Computed values

r2SCAN run on O_i in a-InGaZnO4 (quench rate 3 K/ps), at a site where it rests at charge 0 as a peroxide ion, with O bonded to Ga at 2.02 Å, In at 2.22 Å, and O bonded to In at 2.16 Å, In at 2.24 Å (remark: a learned potential made the glass; not checked against measurements, and a related check on crystals missed; a single hole may be bound too weakly; one site in one model) finished: charge-state transition level (0/-) under the CBM = 0.78 eV, charge-state transition level (-/2-) under the CBM = 0.98 eV, charge-state transition level (0/-) referenced to the VBM = 0.78 eV, charge-state transition level (-/2-) referenced to the VBM = 0.58 eV